{"compound": "a-InGaZnO4 with 6.9 surface OH sites per nm²", "system": "band of the Ga-O stretch of O bonded to Ga, In and Zn (mixed with the Zn-O stretch of O bonded to two Ga and two Zn; one mode per cell) at the reacting site after the step O-H* + ZnEt2 → O-ZnEt* + C2H6, 1.2 nm² cell", "method": "r²SCAN+rVV10", "remark": "such values missed their lab check in r2SCAN+rVV10; one small patch, and a learned potential made the glass; noisy force constants; the product may have lower forms; less sure, as it couples to atoms that were held", "harmonic wavenumber [cm⁻¹]": 524, "harmonic frequency with H replaced by D [cm⁻¹]": 530}
{"compound": "hydroxylated monoclinic HfO2(-111) with 2.3 terminal OH and 2.3 bridging OH per nm², after 4.6 exchanges per nm² of OH for F", "system": "one impact of a neutral 50 eV Ar atom, incident along the normal, aimed at a point 0.1 Å from the highest Hf atom, on a line that passes 1.88 Å from F 0.6 Å above the top and 0.10 Å from Hf 0.4 Å below the top, slab at 0 K, depths below the host's highest atom, negative above it", "method": "r²SCAN molecular dynamics", "remark": "the pseudopotentials make the closest collision's repulsion too high; one trajectory, not a mean", "distance of the incident particle from the nearest target atom 26.8 fs into the simulation [Å]": 1.69, "distance of the incident particle from the nearest target atom 33.7 fs into the simulation [Å]": 2.57, "distance of the incident particle from the nearest target atom 40.1 fs into the simulation [Å]": 3.03, "distance of the incident particle from the nearest target atom 46.4 fs into the simulation [Å]": 3.47}
{"compound": "Si vacancy near the SiO2/4H-SiC(1-100) interface", "system": "0.2 Å into the 4H-SiC from interface 2, at a site bonded to 3 C + 1 O", "method": "DFT-HSE06", "remark": "one site in one model; one charge is only metastable; this method missed its lab check", "Fermi level above the amorphous SiO2 VBM at which charge states -3 and -4 have equal formation energy [eV]": 6.20, "CTL (-3/-4) depth below the a-SiO2 CBM [eV]": 1.27}
{"compound": "Ru(0001)-(2×2)-O (hcp hollow, 1/4 ML)", "system": "band of the symmetric W-F stretch of F bonded to W (one mode per cell) at the reacting site after the step WF6 → WF5* + F*, 1.0 nm² cell", "method": "r²SCAN+rVV10", "remark": "such values missed their lab check in r2SCAN+rVV10; the product may have lower forms", "harmonic wavenumber [cm⁻¹]": 733}
{"compound": "amorphous TiSi2O6 network", "system": "one triplet O2 molecule, at one cell's bottleneck, in a ring of 3 Ti, 4 Si and 7 O atoms, centred 2.33 Å from the nearest atom of the undisturbed glass, closest contact O to O 2.46 Å", "method": "r²SCAN+rVV10", "remark": "a learned potential made the glass; the search can miss sites where the gas takes an electron or reacts", "distance covered in the barrier-crossing hop [Å]": 5.9, "maximum net displacement of a glass atom in the jump over the barrier [Å]": 0.7, "single-hop migration barrier from the shallower site (coarser settings) [eV]": 0.62, "single-hop migration barrier from the deeper site (coarser settings) [eV]": 0.71}
{"compound": "pseudomorphic Si0.5Ge0.5 layer on the Si(001) substrate", "system": "Ge atom (bonded to 2 Si at 2.42 Å and 1 Ge at 2.52 Å; 2.1 Å from the defect's centre; 0.8 Å into the Si0.5Ge0.5 from the interface) at a Ge vacancy (charge -1; spin moment 1 μB; 2.1 Å into the Si0.5Ge0.5 from the interface) in a stack", "method": "r²SCAN ΔSCF on HSE06 geometries", "remark": "atoms' shifts narrowly missed their lab check; one small model of the interface; the mean of any spin-split line", "Ge 2p core-level shift (CLS) referenced to the same atom in the defect-free cell [eV]": -0.84}
{"compound": "single Pt adatom at a type-A step edge (square microfacet) of Co(0001)", "method": "RPBE", "distance to the nearest Co atom at the step's foot [Å]": 2.53, "Bader charge at the foot of the step [e]": -0.58, "magnitude of the Hirshfeld-partitioned spin moment at the step foot [Bohr magnetons]": 0.52}
{"compound": "HfZrO4 (HZO)", "space_group": "Pc, monoclinic", "system": "hafnium-site cobalt, polar orthorhombic phase, Hf and Zr in alternate (001) planes, charge -3, spin 1, about C1 symmetry, nucleus: Zr with 7 O at 1.97 to 2.29 Å, 3.15 Å from the atom with the most spin", "method": "DFT-HSE06", "spin-up minus spin-down electron count in the atom's Voronoi cell [electrons]": -0.039, "integrated s spin density inside the atomic PAW sphere [electrons]": -0.003, "PAW-sphere p spin population of the atom [electrons]": -0.001, "d-orbital spin population in the atom's PAW sphere [electrons]": -0.025}
{"compound": "CO adsorbed on α-quartz SiO2(10-10) with 7.6 vicinal silanols per nm²", "system": "coverage 0.76 per nm², intact", "method": "HSE06-D3//r²SCAN+rVV10", "remark": "the same calculation in r2SCAN+rVV10 missed its lab check", "adsorption energy (negative if bound) [eV]": -0.21}
{"compound": "rutile SnO2", "space_group": "P42/mnm", "system": "Cu on Sn's site, charge 0, spin 3/2, about C2v symmetry, nucleus: Cu with 6 O at 1.92 to 2.08 Å, part of the defect and with the most spin", "method": "DD-PBE0 on HSE06 geometries", "remark": "the ground state is unsure", "spin-up minus spin-down electron count in the atom's Voronoi cell [electrons]": 1.090}
{"compound": "one Ca adatom on free-standing monolayer 1H-MoS2 with a 21.8° pentagon/heptagon tilt grain boundary (Mo-Mo bonded)", "system": "at the transition state for passing through", "method": "r²SCAN+rVV10", "remark": "the saddle is unconfirmed", "ΔE_def(sheet) [eV]": 2.88}
{"compound": "HfOF2 in amorphous form", "system": "reaction Hf* + TMEDA(g) → Hf(TMEDA)* (TMEDA = tetramethylethylenediamine) at a top Hf atom (originally bonded to 6 F), 1.39 nm² cell", "method": "HSE06-D3(BJ)//r²SCAN+rVV10", "remark": "not checked against measurements; one site of one small amorphous model", "reaction energy of the ligand's uptake [eV]": -2.01}
{"compound": "amorphous Ga-Zn mixed oxide with a molar Ga-to-Zn ratio of 5:1", "system": "O atom (bonded to 3 Ga; 3.84 Å from the defect) at an O vacancy holding two H (charge +2; as one H on metal and a hydroxyl; the missing O was bonded to 3 Ga; nearest metals Ga at 1.9 Å, Ga at 2.0 Å, Ga at 2.1 Å, Zn at 3.0 Å and Ga at 3.1 Å)", "method": "HSE06 on r²SCAN geometries", "remark": "such values missed their lab check; a learned potential made the glass", "oxygen-17 quadrupolar coupling C_Q [MHz]": 3.60}
{"compound": "(0001) surface of β-Si3N4 bearing 6.0 NH2 and 6.0 NH per square nanometer", "system": "band of the wag of NH2 bonded to Hf and Si (mixed with the twist of NH2 bonded to Hf and Si; the higher in wavenumber of 2 such; one mode per cell) at the reacting site after the step N-HfCl2(NH2)* + NH3 → N-HfCl(NH2)2* + HCl (earlier: HfCl4 binds at N-H and loses Cl as HCl, then NH3 replaces the grafted group's Cl with NH2, releasing HCl), 1.5 nm² cell", "method": "rev-vdW-DF2", "remark": "such values missed their lab check in r2SCAN+rVV10; the product may have lower forms", "harmonic wavenumber [cm⁻¹]": 957}
{"compound": "Si(100)(2×1) with two Cl atoms per dimer (one on each Si)", "system": "etch step Cl(g) → Cl (on the site's own Si), with the surface's Ge-Si parted (the first reaction of Cl• near the Si-Si back bond of (*Ge)(*Si)SiCl2; once the site has reacted with 1 Cl2; Ge in place of one of the site's Si neighbours), 1.18 nm² cell", "method": "rev-vdW-DF2//r²SCAN+rVV10", "remark": "not checked against measurements; includes the strain of a crowded layer; without the halogen atom's spin-orbit coupling", "adsorption energy of the pre-reaction complex (negative if exothermic) [eV]": -0.57, "ΔE (separated reactants → product) [eV]": -2.51}
{"compound": "hydroxylated α-Al2O3(0001) with 15.3 bridging OH/nm²", "system": "reaction O-H* + CoCp(CO)2 → O-Co(CO)2* + CpH (first ligand exchange), 1.37 nm² cell", "method": "HSE06-D3(BJ)//r²SCAN+rVV10", "remark": "r2SCAN+rVV10 missed its lab check on barriers", "activation energy with respect to the adsorbed reactant [eV]": 2.90, "transition state energy with respect to the isolated reactants [eV]": 2.03, "energy barrier of the reverse surface reaction, from adsorbed products [eV]": 0.18}